Calculated properties

Formula	Symmetry	Case	Theory	Remark	a_iso(⁷³Ge) [MHz]	b(⁷³Ge) (hyperfine tensor with A∥ = a + 2b) [MHz]
alpha-Ge	-	N–vacancy pair (N_Ge–V_Ge), at the measured lattice, charge 0, spin 1/2, about Cs symmetry, nucleus: Ge with 4 Ge at 2.45 to 2.47 Å, 2.47 Å from the atom with the most spin, mean of 2 alike	r2SCAN on HSE06 geometries	probably depends on the cell's size; sensitive to the k-mesh; rough, as it's sensitive to the k-mesh; the isotropic part lacks core polarization	-7.52	-2.29
alpha-quartz GeO2	P3121	F on O's site next to F on O's site, charge +1, spin 1/2, about C1 symmetry, nucleus: Ge with 3 O at 1.73 to 2.08 Å, part of the defect and with the most spin	r2SCAN on HSE06 geometries	this charge is never the stable one; the isotropic part lacks core polarization	-967	-16.6
zinc-blende Si₀.₅Ge₀.₅	-	Si-site Au (Au_Si), an ordered alloy, charge +1, spin 1, about C1 symmetry, nucleus: Ge with 3 Si at 2.38 to 2.42 Å and 1 Au at 2.50 Å, 2.5 Å from the atom with the most spin	DD-PBE0 on HSE06 geometries	the ground state is unsure; the isotropic part lacks core polarization	-9.47	-4.20